First-principles data

Within DFT-LDA, triclinic AgAlCCl4O in P-1 (remark: doubtful) is found to have a hole mass (harmonic mean over directions) of 3.097 m_e.
triclinic Al4Cl4SSe3 in P1 was studied in rMS-RPBEl, where its hole mass (harmonic mean over directions) equals 1.632 m_e.
cubic H6Na2Pd in Fm-3m was studied in optB88-vdW, where its hole mass (harmonic mean over directions) equals 0.993 m_e.
Within r2SCAN meta-GGA, monoclinic Br2CdClK in P21/m (remark: doubtful) is found to have a hole mass (harmonic mean over directions) of 3.024 m_e.
Within AM05, monoclinic Mg2O6TiZr in C2/m is found to have a hole mass (harmonic mean over directions) of 1.038 m_e.
orthorhombic Ag2KMg2RbTe4 in C222 was studied in SCAN (remark: doubtful), where its hole mass (harmonic mean over directions) equals 0.792 m_e.
monoclinic Ga2GeMgN4 in Pm was studied in mBEEF, where its hole mass (harmonic mean over directions) equals 0.791 m_e.
orthorhombic CsO2PS in Immm was studied in TASK (remark: doubtful), where its hole mass (harmonic mean over directions) equals 4.497 m_e.
Within TASK, orthorhombic Hg2PbS4Zn in Pmm2 (remark: doubtful) is found to have a hole mass (harmonic mean over directions) of 0.791 m_e.
rhombohedral AgAsBa2 in R3m was studied in r2SCAN meta-GGA (remark: doubtful), where its hole mass (harmonic mean over directions) equals 1.078 m_e.
Within DFT (PBEsol), orthorhombic Cd2Mg2SSe3 in Pmm2 is found to have a hole mass (harmonic mean over directions) of 0.545 m_e, a shear modulus (Hill average) of 38.66 GPa, a Young's modulus (Hill average) of 98.12 GPa, a highest zone-centre vibration of the computed cell of 253.9 cm⁻¹, an energy of mixing from MgCdS2 and MgCdSe2 in the Pmmn structure of 5.053 meV/atom and a Poisson's ratio (Hill average) of 0.269.
Within DFT-LDA, cubic Bi3Rh4SbZr4 in P-43m is found to have a hole mass (harmonic mean over directions) of 0.396 m_e and an energy of mixing from ZrRhSb and ZrRhBi in the F-43m structure of 1.517 meV/atom.
Within r2SCAN meta-GGA, trigonal K4S3Se in P3m1 is found to have a hole mass (harmonic mean over directions) of 1.135 m_e, a highest zone-centre vibration of the computed cell of 452.4 cm⁻¹ and an energy of mixing from KS and KSe in the P63/mmc structure of 4.922 meV/atom.
trigonal Ag2SrTe2 in P-3m1 was studied in DFT-LDA, where its hole mass (harmonic mean over directions) equals 0.175 m_e.
Within DFT (PBEsol), monoclinic HfN6Na2Zr3 in Cm (remark: doubtful) is found to have a hole mass (harmonic mean over directions) of 0.475 m_e.
SnSi3Ge2N8 in Pm was studied in DFT-LDA, where its hole mass (harmonic mean over directions) equals 1.194 m_e and its energy of mixing from SnSi5N8 and SnGe5N8 in the Pm structure equals 10.35 meV/atom.